Computed values

crystal	system	theory	remark	fragmentation energy at 0 K [eV]
gas-phase dissociation SiBr(NMe2)3⁺ → Si(NMe2)3⁺ + Br	-	ωB97M-V//ωB97X-D3(BJ)	not checked against measurements	1.53
NbCl + F⁺ dissociation channel of isolated NbFCl⁺	-	ωB97M-V//ωB97X-D3(BJ)	not checked against measurements	15.90
the gas-phase dissociation SiF3O⁻ → SiOF2⁻ + F	-	ωB97M-V//ωB97X-D3(BJ)	not checked against measurements	7.11
gas-phase dissociation SiF2(NEt2)⁺ → SiF2 + NEt2⁺ (rearranged)	-	ωB97M-V//ωB97X-D3(BJ)	not checked against measurements	0.08
AsH2⁺ formation via neutral loss of SiH3 from AsH2(SiH3)⁺ in the gas phase	-	ωB97M-V//ωB97X-D3(BJ)	not checked against measurements	3.20
gas-phase dissociation MoCpCl⁺ → MoCl⁺ + Cp	-	ωB97M-V//ωB97X-D3(BJ)	not checked against measurements	5.19
TaF4(NCO)⁻(g) → TaF3(NCO)⁻(g) + F(g)	-	ωB97M-V//ωB97X-D3(BJ)	not checked against measurements	5.39
AsCl2(NCO)⁻(g) → AsCl(NCO)⁻(g) + Cl(g)	-	ωB97M-V//ωB97X-D3(BJ)	not checked against measurements	3.21
gas-phase dissociation TiCl2(NMe2)2⁺ → TiCl(NMe2)2⁺ + Cl	-	ωB97M-V//ωB97X-D3(BJ)	not checked against measurements	3.13
loss of neutral Si from gas-phase Si(OH)⁺ to give OH⁺	-	ωB97M-V//ωB97X-D3(BJ)	not checked against measurements	11.65
AgCl(PH3)⁻(g) → Ag(PH3)(g) + Cl⁻(g)	-	ωB97M-V//ωB97X-D3(BJ)	not checked against measurements	1.10
the gas-phase dissociation SnF4(thf)⁺ (in loosely held pieces) → SnF4 + THF⁺	thf: tetrahydrofuran	ωB97M-V//ωB97X-D3(BJ)	not checked against measurements	0.26
SeO⁺ formation via neutral loss of OH from SeO(OH)⁺ in the gas phase	-	ωB97M-V//ωB97X-D3(BJ)	not checked against measurements	3.52
the gas-phase dissociation BCl2Br⁻ → BClBr⁻ + Cl	-	ωB97M-V//ωB97X-D3(BJ)	not checked against measurements	4.12
HfHCl2⁻(g) → HfCl2(g) + H⁻(g)	-	ωB97M-V//ωB97X-D3(BJ)	not checked against measurements	3.20
NiOCl⁻(g) → NiCl(g) + O⁻(g)	-	ωB97M-V//ωB97X-D3(BJ)	not checked against measurements; unsure, as CCSD(T) disagrees; an electronic state is unsure	5.09
gas-phase dissociation InMeBr2⁺ → InMeBr + Br⁺	-	ωB97M-V//ωB97X-D3(BJ)	not checked against measurements	5.55
gas-phase dissociation Zr(SiH3)(OMe)3⁺ → Zr(SiH3)(OMe)2 + OCH3⁺ (rearranged)	-	ωB97M-V//ωB97X-D3(BJ)	not checked against measurements	4.50
gas-phase dissociation TiMe⁺ → Ti⁺ + CH3	-	ωB97M-V//ωB97X-D3(BJ)	not checked against measurements; unsure, as CCSD(T) disagrees	2.45
the gas-phase dissociation GaH2(PH3)⁺ → GaH(PH3) + H⁺	-	ωB97M-V//ωB97X-D3(BJ)	not checked against measurements	9.40
ZrOF2⁻(g) → ZrOF⁻(g) + F(g)	-	ωB97M-V//ωB97X-D3(BJ)	not checked against measurements	6.63
gas-phase dissociation GeHMe2Cl⁺ → GeMe2Cl + H⁺	-	ωB97M-V//ωB97X-D3(BJ)	not checked against measurements	7.13
gas-phase dissociation IrMe(CO)2⁻ → Ir(CO)2⁻ + CH3	-	ωB97M-V//ωB97X-D3(BJ)	not checked against measurements; unsure, as CCSD(T) disagrees	2.19
MgCl(NH2)⁻(g) → Mg(NH2)⁻(g) + Cl(g)	-	ωB97M-V//ωB97X-D3(BJ)	not checked against measurements	4.34